First-principles data

Within r2SCAN, the lambda-Ta2O5 (110) surface is found to have an E_vac − E_VBM of 6.82 eV. V4Si4SbAs3 (space group P4mm) was studied in revTPSS, where its ΔEf equals -0.49 eV per atom. Within r2SCAN+U ΔSCF, scaled to measurement, SrLu2O4 (space group Pnma) (site: Sr) is found to have an estimated energy of the first Ce³⁺ 4f–5d absorption band of 2.98 eV. Within HSE06, GaAl3As2P2 (space group C2, #5) is found to have a calculated band-gap energy of 2.16 eV.